Simulation summary

When A-site-ordered perovskite Fe4Cu3SrO12 is calculated with r²SCAN, the largest atomic moment is 3.16 μB, the magnetisation is 0.79 T, the size of the spin polarisation at Fermi level is 77 % and the lead of parallel spins over the best other order is 29 meV per magnetic atom. When Cu2AsO4F (C2/c) is calculated with r²SCAN, the largest atomic moment is 0.71 μB, the magnetisation is 0.00 T and the lead of parallel spins over the best other order is -15.5 meV per magnetic atom. We ran r²SCAN+U on FeBPO6H2 (P3_221) (remark: the magnetic order is undecided) and found that its largest atomic moment is 3.51 μB and its magnetisation is 0.45 T. When Au2MgGd (Fm-3m) is calculated with r²SCAN, the largest atomic moment is 7.09 μB, the magnetisation is 0.00 T, the size of the spin polarisation at Fermi level is 0.0 % and the lead of parallel spins over the best other order is -2 meV per magnetic atom. We ran HSE on CrGeO4 (I4_1md) and found that its largest atomic moment is 1.74 μB, its magnetisation is 0.42 T and its lead of parallel spins over the best other order is 12 meV per magnetic atom. We ran r²SCAN on Mn4NaSbSe3 (Imm2) and found that its largest atomic moment is 4.17 μB, its magnetisation is 0.00 T and its lead of parallel spins over the best other order is -273.9 meV per magnetic atom. We ran r²SCAN on NiYSr8 (Cmcm) and found that its largest atomic moment is 0.06 μB, its magnetisation is 0.01 T and its size of the spin polarisation at Fermi level is 22 %. We ran r²SCAN on CrLiSe2 (Fd-3m) and found that its largest atomic moment is 2.97 μB, its magnetisation is 0.47 T and its lead of parallel spins over the best other order is 13 meV per magnetic atom. When VFe2Ir3 (C2/m) is calculated with r²SCAN, the largest atomic moment is 3.14 μB, the magnetisation is 0.43 T, the size of the spin polarisation at Fermi level is 26 % and the lead of parallel spins over the best other order is -40 meV per magnetic atom. We ran r²SCAN on copper(III) fluoride (CuF3) (P6_322) and found that its largest atomic moment is 1.13 μB, its magnetisation is 0.00 T and its lead of parallel spins over the best other order is -165 meV per magnetic atom. When ZnNi2Th4Y2 (Immm) is calculated with r²SCAN+rVV10 (remark: the magnetic order is undecided), the largest atomic moment is 0.12 μB, the magnetisation is 0.08 T, the size of the spin polarisation at Fermi level is 9 % and the lead of parallel spins over the best other order is 2 meV per magnetic atom. When L12 Co3Ti (Pm-3m) is calculated with GGA-PBE, the largest atomic moment is 1.12 μB, the magnetisation is 0.67 T and the size of the spin polarisation at Fermi level is 84 %.